amorphous InGaZnO4 with 6.9 OH per nm², reaction OH* + BuSH → SBu* + H2O (BuSH = butanethiol), 1.16 nm² cell by r2SCAN+rVV10 (remark: one patch of a glass that a learned potential made; the slab has a lower form) => q<sub>Bader</sub> of the reacting O atom at the transition state -1.22 e, q<sub>Bader</sub> of the reacting S atom at the transition state -0.52 e, q<sub>Bader</sub> of the reacting H atom at the transition state 0.50 e
gaseous In(OAc), name: (acetato)indium by binary-encounter-Bethe (BEB) theory on Hartree-Fock orbitals with an ωB97M-V threshold (remark: not checked against measurements) => total ionization cross section at an incident electron energy of 10 eV 0.193 Å², total ionization cross section at an incident electron energy of 12 eV 0.580 Å², total ionization cross section at an incident electron energy of 15 eV 1.47 Å², total ionization cross section at an incident electron energy of 20 eV 3.44 Å², total ionization cross section at an incident electron energy of 30 eV 6.58 Å², total ionization cross section at an incident electron energy of 50 eV 9.68 Å²
bare C54-TiSi2(001), reaction Ru(tmm)(CO)3 → Ru(tmm)(CO)2* + CO* (Ru(tmm)(CO)3 = tricarbonyl(trimethylenemethane)ruthenium) at a full inhibitor layer of butanethiol (bound by BuSH → C4H9S* + H*; 5.1 per nm²), less one molecule per cell,, 1.57 nm² cell, gas at 10 Pa by transition-state theory on r2SCAN+rVV10 (remark: not checked against measurements; from a constrained structure, not a true saddle; the product can fall back, so it assumes a further step that takes 1 s; the slab has a lower form; with estimated vibrations) => log10 of the net rate per site in s⁻¹ at 150 °C, for this reaction in the absence of competing ones -19.4, log10 of the net rate per site in s⁻¹ at 250 °C, for this reaction in the absence of competing ones -18.6, log10 of the net rate per site in s⁻¹ at 350 °C, for this reaction in the absence of competing ones -18.0
non-crystalline SiO<sub>2</sub> with 4.1 surface OH groups per square nanometer, tetrakis(dimethylamido)hafnium adsorbed on a full inhibitor layer of benzotriazole (bound by benzotriazole + OH* → C6H4N3* + H2O; 2.1 per nm²), A = 1.45 nm² per cell by r2SCAN+rVV10 (remark: not checked against measurements; one patch of a glass that a learned potential made; the slab has a lower form) => energy of molecular adsorption, with negative values meaning bound -0.86 eV
inward nitrogen diffusion at NiSi<sub>2</sub>(111) (Si-terminated), 2.0 × 10¹⁴ N atoms/cm², migration from the most favorable site no deeper than 2.58 Å to the most favorable one 2.58–5.16 Å deep by BEEF-vdW on rescaled rev-vdW-DF2 geometries (remark: not checked against measurements; a whole plane shifted sideways, so it may depend on the slab's size) => overall activation barrier E<sub>a</sub> (not ZPE-corrected) 0.69 eV
Ti7P4 (C2/m) by rev-vdW-DF2 (remark: not checked against measurements) => free energy of formation from the elements (solid Ti + black phosphorus) at 200 °C, harmonic approximation -1.142 eV/atom, free energy of formation from the elements (solid Ti + black phosphorus) at 300 °C, harmonic approximation -1.136 eV/atom, free energy of formation from the elements (solid Ti + black phosphorus) at 400 °C, harmonic approximation -1.129 eV/atom
reaction 2 Ru(s) + B2H6(g) → 2 RuB(s) + 3 H2(g) by RPBE//rev-vdW-DF2 (remark: not checked against measurements) => electronic contribution to the reaction energy -1.03 eV, Gibbs free energy of reaction at 200 °C and 1 bar partial pressure of each gas -2.35 eV, Gibbs free energy of reaction at 300 °C and 1 bar partial pressure of each gas -2.55 eV, Gibbs free energy of reaction at 400 °C and 1 bar partial pressure of each gas -2.76 eV
CO-precovered (3.6 nm⁻²), Si-terminated CoSi<sub>2</sub>(111) with adsorbed SiH<sub>4</sub>, in-plane cell area 1.12 nm² by rev-vdW-DF2 => r(Si–H) within the adsorbate 1.49 Å
surface reaction CH<sub>3</sub>CHC(a) → CH<sub>2</sub>CHC(a) + H(a) on the Si termination of hexagonal MoSi<sub>2</sub>(10-11) by harmonic transition-state theory on optB88-vdW//rev-vdW-DF2 (remark: the same calculation in rev-vdW-DF2 missed its lab check on barriers; the surface itself rearranges) => log10 of the forward rate constant in s⁻¹ at 200 °C -1.0, log10 of the forward rate constant in s⁻¹ at 300 °C 1.4, log10 of the forward rate constant in s⁻¹ at 400 °C 3.1, log₁₀(k_−1/s⁻¹), reverse step, per site with θ = 1 for each reacting adsorbate, T = 300 °C 2.4
a-InGaZnO (In:Ga:Zn = 1:3:2), O atom (bonded to 2 In, 1 Ga and 1 Zn at 1.89 to 2.30 Å), defect-free quenched configuration #4 by HSE06 on r2SCAN geometries (remark: such values missed their lab check; a learned potential made the glass; the sign means little, as η is near 1) => ¹⁷O quadrupolar coupling constant C_Q -2.46 MHz
amorphous In-Ga oxide (In:Ga = 1:2), O atom (bonded to 1 In and 2 Ga at 1.84 to 2.10 Å), defect-free, quenched sample 1 by HSE06 on r2SCAN geometries (remark: such values missed their lab check; a learned potential made the glass) => ¹⁷O quadrupolar coupling constant C_Q 4.47 MHz
elemental silicon (Fd-3m), cleavage fracture on (100) planes, bulk interplanar distance at the cut d = 1.36 Å by r2SCAN meta-GGA (remark: not checked against measurements) => relaxed work of separation W<sub>sep</sub> in the 1×1 surface cell (both surfaces combined) 4.69 J/m², unrelaxed work of separation (both surfaces combined) 4.86 J/m², critical cleavage stress σ<sub>c</sub> for rigid separation 34.0 GPa, opening δ at σ<sub>max</sub> 0.6 Å, unrelaxed cleavage energy per broken bond 2.24 eV
non-crystalline Ta<sub>2</sub>O<sub>5</sub> with 4.7 surface OH groups per square nanometer, MoCl5 adsorbed on a full inhibitor layer of aniline (bound by aniline + OH* → C6H6N* + H2O; 3.9 per nm²), less one molecule per cell,, A = 1.27 nm² per cell by transition-state theory on optB88-vdW//r2SCAN+rVV10 (remark: not checked against measurements; one patch of a glass that a learned potential made; the adsorbed precursor is ionized, so this holds only at about one per cell; the slab has a lower form; with estimated vibrations) => Arrhenius E<sub>a</sub> for molecular desorption at 400 °C 0.96 eV, base-10 logarithm of the rate constant for desorption of the intact molecule in s⁻¹ at 250 °C 7.3, base-10 logarithm of the rate constant for desorption of the intact molecule in s⁻¹ at 400 °C 9.4, base-10 logarithm of the rate constant for desorption of the intact molecule in s⁻¹ at 550 °C 10.7
aqueous acid attack by H<sub>3</sub>O⁺ on cluster-modeled ZrO<sub>2</sub> (ZrF<sub>3</sub>-OZr(OH)<sub>3</sub>) with hydrolytic Zr-O bond rupture, 3 additional explicit water molecules, 1 M etchant, hydrolysis by ωB97M-V/SMD//B3LYP-D4 (remark: this method missed its lab check; includes the metal's uptake of water; the metal may hold too few waters; forms with a further bridge, which can be much lower, were left out) => electronic complexation energy (reactant complex minus separated reactants) -200.6 kJ mol⁻¹, electronic activation energy ΔE‡ for breaking the Zr–O bond, referenced to infinitely separated reactants -135.0 kJ mol⁻¹, relative electronic energy of the product complex (separated reactants set to zero) -157.1 kJ mol⁻¹
elemental ruthenium (P6<sub>3</sub>/mmc), step running along [-12-10] that results from misorientation towards (0001) on the (10-11) surface, monolayer-high step on the unreconstructed (30-34) vicinal surface, 15.6 Å wide terraces with closely spaced top two planes, edge termination second lowest in PBEsol energy, with 7-fold coordinated Ru as its least coordinated atom by DFT (PBEsol) (remark: the same calculation in r2SCAN+rVV10 missed its lab check; depends on the convention for the terraces' area, here their perpendicular projection) => step energy per repeat unit along the edge 471 meV, step energy per unit length 175.2 meV/Å
aluminum atom replacing ruthenium at the Σ3 [1-10](111) symmetric tilt grain boundary in RuAl of CsCl type, Γ = 1/0.62 nm⁻² (antisite atoms) by r2SCAN meta-GGA (remark: not checked against measurements; the fracture surfaces are metastable) => embrittling potency per antisite atom in the Rice-Wang model, in the sign convention negative = embrittler and positive = cohesion enhancer, for the most stable site on either fracture surface -1.60 eV, change in the work of separation per unit area for an antisite atom at its lowest-energy site on either of the two fracture surfaces -0.42 J/m², E<sub>seg</sub>^FS, antisite from bulk RuAl to its most stable site on either fracture surface (negative = binding) -2.13 eV
Ag(111)/w-GaN(0001)/Ag(111) capacitor in short circuit, t<sub>FE</sub> = 8 cation layers, Ag (FCC) strained to match the FE, single domain, abrupt metal/FE interfaces by r2SCAN+rVV10 (remark: the same calculation in HSE06 missed its lab check; in GaN, electron barriers came out too high and hole barriers too low) => electron barrier Φ<sub>e</sub> at the interface with negative bound polarization charge 1.87 eV, electron barrier height for polarization directed toward the interface 1.00 eV, p-type Schottky barrier with polarisation pointing away from the interface 0.48 eV, Schottky barrier for holes Φ<sub>Bp</sub> (P toward the contact) 1.35 eV
(111) surface of iridium with 25% of its fcc hollows occupied by oxygen in a 2×2 superstructure, surface Ir atom (bonded to 9 Ir, and to P of the adsorbate; 1.1 Å below the adsorbate-free surface's top heavy atom) beside reacted PCl3 (split into Cl2P (on Ir and O) and Cl (on Ir)), surface concentration Γ = 0.98 nm⁻² by r2SCAN on r2SCAN+rVV10 geometries (remark: other products may be lower) => Bader charge on Ir in the ground state -0.12 e, net Bader charge of the core-ionized iridium atom, core-hole charge included -0.27 e
second transition state in the aqueous cleavage of the Si-O bond of Si(NHSiH3)(OSiH3)(OH)-OSiH3 (a cluster model of silicon oxynitride) by HF2⁻, 3 further explicit waters, etchant at 1 mol/L, associative path; at this point: H transfer by ωB97M-V/SMD//B3LYP-D4 (remark: the vibrations don't confirm a saddle) => Si-O WBO (bond to leaving group) 0.42, charge of the central Si in Knizia's intrinsic atomic orbital scheme 1.85 e, intrinsic atomic orbital (IAO) charge of the departing oxygen -0.91 e
dissociation of adsorbed HCHO into adsorbed HCO and H on Mo(111) by optB88-vdW//rev-vdW-DF2 (remark: the same calculation in rev-vdW-DF2 missed its lab check) => activation energy from the adsorbed reactant 0.61 eV, E<sub>TS</sub> relative to the gas-phase reactant -1.59 eV
wurtzite aluminium nitride, N-on-Al antisite defect (N<sub>Al</sub>), charge -3, spin 1/2, about C1 symmetry, nucleus: Al with 4 N at 1.83 to 1.90 Å, 3.64 Å from the atom with the most spin by r2SCAN on HSE06 geometries (remark: the isotropic part lacks core polarization) => isotropic component of the aluminum-27 hyperfine interaction 5.52 MHz, ²⁷Al dipolar hyperfine coupling b (A<sub>∥</sub> = a<sub>iso</sub> + 2b) 0.51 MHz
NHN* → N<sub>2</sub>* + H* on N/Ti-terminated TiN(100) by harmonic transition-state theory on r2SCAN+rVV10//rev-vdW-DF2 (remark: the same calculation in rev-vdW-DF2 missed its lab check on barriers; the saddle is mainly another motion than the bond's breaking) => log10 of the forward rate constant in s⁻¹ at 200 °C 7.0, log10 of the forward rate constant in s⁻¹ at 300 °C 8.1, log10 of the forward rate constant in s⁻¹ at 400 °C 9.0, log₁₀(k_−1/s⁻¹), reverse step, per site with θ = 1 for each reacting adsorbate, T = 300 °C 1.3
gas-phase formation of MoHF<sub>4</sub> and BH<sub>2</sub>F from MoF<sub>5</sub> and BH<sub>3</sub> via ligand exchange by transition-state theory with Eckart tunneling on CCSD(T)//ωB97X-D3(BJ) (remark: not checked against measurements; in ωB97M-V at 300 °C it's limited by collisions, so only an upper bound; overstated, as the saddle lies below the reactants; its basis overbinds saddles with such heavy atoms, so the barrier is probably too low) => log10(k<sub>∞</sub>/cm³ molecule⁻¹ s⁻¹) at 100 °C -9.2, log10(k<sub>∞</sub>/cm³ molecule⁻¹ s⁻¹) at 200 °C -9.2, log10(k<sub>∞</sub>/cm³ molecule⁻¹ s⁻¹) at 300 °C -9.1, log10(k<sub>∞</sub>/cm³ molecule⁻¹ s⁻¹) at 400 °C -9.1
a free-standing (111) film of 5 cation layers cut from polar orthorhombic (Pca21) Hf0.5Zr0.5O2, polar axis c, Hf and Zr in alternate planes, with 6 H2O taken up on each face per 45 Å² cell by r2SCAN+rVV10 (remark: not checked against measurements) => out-of-plane distance between metal-ion layers 1 and 2, numbered from the positively poled face 2.973 Å, out-of-plane distance between metal-ion layers 2 and 3, numbered from the positively poled face 2.967 Å, out-of-plane distance between metal-ion layers 3 and 4, numbered from the positively poled face 2.965 Å, out-of-plane distance between metal-ion layers 4 and 5, numbered from the positively poled face 2.957 Å
non-crystalline HfO<sub>2</sub> with 6.7 surface OH groups per square nanometer, reaction [C2H3O2]* + Hf(MeCp)2Me(OMe) → Me* + [C2H3O2]Hf(MeCp)2(OMe)* (Hf(MeCp)2Me(OMe) = methoxo(methyl)bis(methylcyclopentadienyl)hafnium) at a full inhibitor layer of acetic acid (bound by AcOH + OH* → C2H3O2* + H2O; 6.7 per nm²), less one molecule per cell,, A = 1.19 nm² per cell by r2SCAN+rVV10 (remark: one patch of a glass that a learned potential made) => transition-state Hf–O distance (reacting atoms) 2.25 Å, reacting C-Hf distance at the transition state (shorter of two) 2.54 Å, longer forming-or-breaking C-Hf distance at the TS 2.75 Å
isolated neutral Mg–Pd atom pair, state: lowest found, energy reference: free atoms by scalar-relativistic MP2 (remark: not checked against measurements) => V(r = 1.2 Å) 36.80 eV, V(r = 1.3 Å) 22.66 eV, V(r = 1.4 Å) 13.83 eV, V(r = 1.5 Å) 8.202 eV, V(r = 1.6 Å) 4.569 eV, V(r = 1.8 Å) 0.675 eV
gaseous CF3SO3H⁻, doublet, in loosely held pieces, anion of: trifluoromethanesulfonic acid by ωB97X-D3(BJ) => Hirshfeld q<sub>min</sub>(F) -0.32 e, maximum Hirshfeld partial charge among the F atoms -0.09 e, Hirshfeld partial charge on carbon 0.05 e, Hirshfeld partial charge on sulfur 0.41 e, minimum F atomic spin population (Hirshfeld) 0.00, maximum Hirshfeld N<sub>α</sub> − N<sub>β</sub> on one F atom 0.10
gas-phase dissociative ionization e⁻ + AlMe(NEtMe) → Al(NEtMe) + CH3⁺ + 2 e⁻ by PBE0-D3(BJ)//ωB97X-D3(BJ) (remark: not checked against measurements) => thermochemical threshold at 0 K 11.72 eV
tantalum(III) nitride (P-6m2), V_Ta–B complex, B adjacent to 2 N by r2SCAN meta-GGA => shortest B-N interatomic distance 1.49 Å, off-center displacement of B from the vacancy at the nearest ideal Ta site 1.30 Å
rhombohedral diantimony tritelluride, In substituting for Sb (In<sub>Sb</sub>) by r2SCAN+rVV10 => Q<sub>Bader</sub>(In), q = 0 0.83 e
amorphous Al2O3 with 7.2 OH per nm², reaction [C2H3O2]* + AlMe2(OiPr) → Me* + [C2H3O2]AlMe(OiPr)* (AlMe2(OiPr) = isopropoxodimethylaluminium) at a full inhibitor layer of acetic acid (bound by AcOH + OH* → C2H3O2* + H2O; 5.4 per nm²), less one molecule per cell,, 1.11 nm² cell by r2SCAN+rVV10 (remark: an unconfirmed saddle; one patch of a glass that a learned potential made; the reference layer relaxed to a lower form; the slab has a lower form) => reacting Al-O distance at the transition state (shorter of two) 1.84 Å, longer forming-or-breaking Al-O distance at the TS 1.99 Å, reacting C-Al distance at the transition state (shorter of two) 2.16 Å, longer forming-or-breaking C-Al distance at the TS 2.28 Å
atomic Cl adsorbed on bare Cu(111), coverage 1.14 per nm² by r2SCAN+rVV10 => shortest adsorbate–surface Cl–Cu distance 2.35 Å